Calculations on the band of the O-H stretch of weakly hydrogen-bonded OH bonded to Si (the lower in wavenumber of 2 such; 2 modes per cell) at the reacting site before the step Mo(CO)6 → Mo(CO)5* + CO on α-cristobalite SiO2(101) with 4.9 single silanols per nm² (1.6 nm² cell) with PBEsol (remark: not checked against measurements) yield an IR intensity per cell with the field normal to the surface of 27 km/mol. With rev-vdW-DF2, we obtain for the band of the skeletal bend at CH bonded to two C and two Mo (mixed with the skeletal bend at CH bonded to two C and Mo; the lower in wavenumber of 2 such; one mode per cell) at the reacting site after the step C5H5* → C5H4* + H* (earlier: Cp is adsorbed alone) on bare Mo(110) (1.1 nm² cell) (remark: not checked against measurements; the product may have lower forms) an IR intensity per cell with the field normal to the surface of 0.0 km/mol. With r2SCAN+rVV10, we obtain for the band of the symmetric Si-Cl stretch of Cl bonded to Si (mixed with the Si-Si stretch of SiH bonded to two Cl and Si; one mode per cell) at the reacting site after the step SiHCl3(g) → SiHCl2* + Cl* (at two neighbouring top atoms (bare Si and bare Si)) on Si(111) with adsorbed H covering the rest of the surface (1.2 nm² cell) (remark: not checked against measurements; the product may have lower forms) an IR intensity per cell with the field normal to the surface of 29 km/mol. With PBEsol, we obtain for the band of the antisymmetric deformation of CH3 bonded to three Ru (the higher in wavenumber of 2 such; one mode per cell) at the reacting site after the step AlMe3 → AlMe2* + Me* on Ru(0001), with a quarter layer of O in hcp hollows (2×2) (1.0 nm² cell) (remark: not checked against measurements; the product may have lower forms) an IR intensity per cell with the field normal to the surface of 0.1 km/mol. Calculations on the band of the bend of OH bonded to three Al (the lower in wavenumber of 2 such; one mode per cell) at the reacting site after the step O-SiMe3* + Al2Me6 → O-Al2Me5* + SiMe4 (earlier: SiMe3(NMe2) binds at O-H and loses NMe2 as HNMe2) on hydroxyl-covered (0001) face of alpha-Al2O3 with 15.3 bridged OH groups/nm² (1.4 nm² cell) with rev-vdW-DF2 (remark: not checked against measurements; the product may have lower forms; less sure, as it couples to atoms that were held) yield an IR intensity per cell with the field normal to the surface of 20 km/mol. With r2SCAN+rVV10, we obtain for the band of the antisymmetric Si-N stretch of NH bonded to two Si (one mode per cell) at the reacting site after the step N-H* + Hf(NMe2)4 → N-Hf(NMe2)3* + HNMe2 on (0001)-oriented β-Si3N4 with 6.0 NH2 and 6.0 NH surface species per nm² (1.5 nm² cell) (remark: not checked against measurements; the product may have lower forms) an IR intensity per cell with the field normal to the surface of 0.1 km/mol. Calculations on the band of the bend of OH bonded to two Hf (the 3rd highest in wavenumber of 4 such; one mode per cell) at the reacting site after the step O-H* + RuCp2 → O-Ru(C5H5)* + CpH on hydroxylated m-HfO2(-111) (2.3 terminal OH and 2.3 μ-OH per nm²) (1.3 nm² cell) with r2SCAN+rVV10 (remark: not checked against measurements; the product may have lower forms) yield an IR intensity per cell with the field normal to the surface of 2.9 km/mol.